DFT results

Q: What does GGA-PBE give for SnSiO4 (space group I-4)?
A: The cell volume per atom is 18.5 Å³ per atom.

Q: What does EAM (force field) give for PdPt3Co4 (space group Cmmm)?
A: The Hill shear modulus is 66.41 GPa, the Hill Young's modulus EH is 181.6 GPa and the Poisson's ratio (Voigt–Reuss–Hill average) is 0.367.

Task: estimate the r²SCAN result for a (010) slab of ZnHgCdTe3 (space group Imm2) (6.7 Å slab).
Answer: ionization energy 5.27 eV

Q: What does rSCAN give for GaLi5N2Te (space group P4/mmm)?
A: The calculated widest band gap in the vicinity of the Fermi level is 0.810 eV and the calculated ε(lowest unoccupied) − ε(highest occupied) is 0.810 eV.

Q: What does GGA-PBE give for a (11-20) slab of CoRh (space group R-3m) (4.0 Å slab)?
A: The DOS near EF (about ±0.2 eV) is 1.626 states/eV per atom, the electron spin polarization in an energy window around EF is -33.48 % and the maximum atom-resolved spin moment is 2.094 μ_B.

Q: What does GGA-PBEsol give for HfNb8N9 (space group I41md) (far pair)?
A: The energy change ΔE on forming the pair from isolated defects is 0.038 eV.

Q: What does GGA-PBE give for MoW3 (space group P2/m)?
A: The DOS near EF (about ±0.4 eV) is 0.516 states/eV per atom.

Q: What does GGA-PBEsol give for a (110) slab of B2 nickel monoaluminide (space group Pm-3m) (4.0 Å slab)?
A: The DOS near EF (about ±0.2 eV) is 0.755 states/eV per atom.

Task: estimate the PBE0+D3(BJ) result for a sheet of Ga3TlGe4Te4 (space group Cm) (number of layers: 1).
Answer: calculated VBM–CBM gap 1.78 eV

Q: What does r2SCAN+D3(BJ) give for the neutral point defect v(Sr) in strontium diazenide (SrN2) (space group I4/mmm) (N-rich case, periodic cell with 24 atoms) (remark: doubtful: it includes the strain energy of another functional's geometry)?
A: The defect formation energy is 1.08 eV.

Q: What does LAK give for Ti2TaNbO8 (space group Immm) (remark: doubtful: it includes the strain energy of another functional's geometry)?
A: The formation energy per atom is -3.20 eV/atom.

Q: What does HSE06@PBE give for a sheet of ZrSeS2 (space group Pm) (number of layers: 1) (remark: doubtful)?
A: The electron affinity is 4.30 eV.